Task: estimate the vdW-DF-C09 result for Hf3 Si2 (space group P4/mbm).
Answer: density of states within about 0.4 eV of the Fermi energy 0.676 states/eV per atom

Q: What does BEEF-vdW give for LaNb2O6 (space group C2/m)?
A: The density of states within about 0.2 eV of the Fermi energy is 0.101 states/eV per atom.

Q: What does r2SCAN+D3(BJ) give for a neutral Ga vacancy in Sc2AgGa2 (space group P4/mbm) (30-atom cell, from the pure elements)?
A: The energy of formation is 2.01 eV.

Task: estimate the r²SCAN result for a neutral Ag-on-Al antisite (AgAl) (next to 3 Ag and 9 Al) in Ag3 Al5 (space group P2/m) (supercell of 32 atoms).
Answer: mean radial displacement of the defect's first coordination shell (positive outward) 0.017 Å and maximum host-atom displacement 0.046 Å

Task: estimate the HSE result for the Al1 Cu1(010) surface (space group P2$_{1}$/m) (d$_{slab}$ = 10.0 Å).
Answer: calculated energy gap 0.00 eV
Measurements on bulk Al1 Cu1 (body-centered orthorhombic) find a band gap of 0 eV (metallic, no gap).

Q: What does HSE give for the (10-10) surface of CdSn3Se4 (space group R-3m) (4.8 Å film)?
A: The ionisation energy is 4.69 eV.

Q: What does HSE give for a neutral Pd monovacancy (VPd) in Co1 Pd1 Zr4 (space group P4/mcc) (supercell of 24 atoms)?
A: The density of states within about 0.4 eV of the Fermi energy is 0.851 states/eV per atom.

Q: What does optB88-vdW give for a Cd substitutional on Ga (CdGa) in Al2 Ga2 In1 P5 (space group I$\bar{4}$m2) (substituted fraction x = 1/6) (remark: doubtful: it includes the strain energy of another functional's geometry)?
A: The substitutional energy is 1.47 eV.